{"formula": "bare hexagonal La2O3(0001)", "case": "ordered monolayer of the alcohol C4H10O (R-OH → RO* + H*, R = butyl, H* on a surface anion), 3.74 molecules per nm², 2 per cell", "xc": "rev-vdW-DF2", "remark": "this kind of calculation missed its lab check; such changes were mostly too negative; includes a rearrangement of the surface", "ΔΦ (vacuum level shift, no band bending) [eV]": -1.27}
{"formula": "Pd_6 on the (101) surface of α-cristobalite SiO2 bearing 4.9 F atoms per nm²", "case": "lowest form found, unreacted with the surface", "xc": "r2SCAN+rVV10", "remark": "this method missed its lab check; an atom lies within the surface", "energy per atom to break the cluster up completely into isolated adatoms on the surface [eV]": 1.40, "detachment energy of one atom to an isolated adatom [eV]": 2.04}
{"formula": "third transition state in the aqueous cleavage of the Si-N bond of Si(NHSiH3)F2-NHSiH3 (a cluster model of silicon nitride) by F⁻ with NH4⁺", "case": "3 further explicit waters, etchant at 1 mol/L, its parts already together, associative path; at this point: Si-O forms", "xc": "B3LYP-D4/C-PCM", "length of the Si–N bond to the leaving group [Å]": 1.917, "imaginary frequency magnitude [1/cm]": 66, "internuclear distance of the nascent Si–O bond [Å]": 2.715, "angle of the bond being formed to the leaving-group bond [degrees]": 72}
{"formula": "RC for gas-phase oxidative addition of PH3 at Rh(Me-amd)(CO) (→ RhH(Me-amd)(PH2)(CO))", "case": "singlet; Me-amd: N,N'-dimethylacetamidinate", "xc": "r2SCAN-D4//ωB97X-D3(BJ)", "remark": "not checked against measurements", "ΔH(298 K) relative to separated reactants [kJ/mol]": -195.1}
{"formula": "P substituting for Si at the tetragonal WSi2(110)/N-terminated TiN(111) coincidence interface", "case": "one solute atom per 0.71 nm², matched at 4:9 surface cells, rotated by 0.2°, TiN strained by 1.2% and 0.4%", "xc": "GGA-PBEsol", "remark": "not checked against measurements; an idealized interface, with no sites tried inside the TiN", "energy change on moving the solute from a substitutional site in bulk WSi2 to the most stable segregation site [eV]": -0.69}
{"formula": "HCHO(ads) → HCO(ads) + H(ads) on Rh(111) with 1.3 nm⁻² of preadsorbed hexafluoroacetylacetonate", "case": "1.57 nm² cell, hfac: hexafluoroacetylacetonate", "xc": "harmonic transition-state theory on rev-vdW-DF2", "remark": "this method missed its lab check on clean surfaces' barriers", "log10 k_fwd (s⁻¹) at 200 °C": 13.0, "log10 k_fwd (s⁻¹) at 300 °C": 13.0, "log10 k_fwd (s⁻¹) at 400 °C": 13.1, "lg(k_rev/s⁻¹) at 300 °C, site-normalised, unit coverages": 7.5}
{"formula": "an O vacancy in amorphous In-Hf oxide (In:Hf = 5:1)", "case": "20 sampled sites that can trap electrons, Fermi level at the conduction band minimum", "xc": "DD-PBE0", "remark": "a learned potential made the glass; not checked against measurements", "proportion of sites with a stable charge of +2 [%]": 65, "proportion of sites with a stable charge of 0 [%]": 35}
{"formula": "the gas-phase protolysis SiBrI3 + HI → SiI4 + HBr", "xc": "transition-state theory with Eckart tunneling on ωB97M-V//ωB97X-D3(BJ)", "remark": "this method missed its lab check on rates", "log₁₀ of the rate coefficient in cm³ molecule⁻¹ s⁻¹ at 100 °C in the high-pressure limit": -38.9, "log₁₀ of the rate coefficient in cm³ molecule⁻¹ s⁻¹ at 200 °C in the high-pressure limit": -33.5, "log₁₀ of the rate coefficient in cm³ molecule⁻¹ s⁻¹ at 300 °C in the high-pressure limit": -29.9, "log₁₀ of the rate coefficient in cm³ molecule⁻¹ s⁻¹ at 400 °C in the high-pressure limit": -27.4}